First-principles data

Calculations on an H atom in an interstitial position near the boundary between orthorhombic Hf0.5Zr0.5O2(100) and amorphous SiO2 (4.1 Å into the orthorhombic Hf0.5Zr0.5O2 from interface 2, bonded to 1 O at charge +1, bonded to 1 Hf + 2 Zr at charge -1) with TASK (remark: one site in one model; its depth differs with its charge; the same calculation in HSE06 missed its lab check) yield a transition level above valence band of orthorhombic Hf0.5Zr0.5O2 (+1/-1) of 3.66 eV.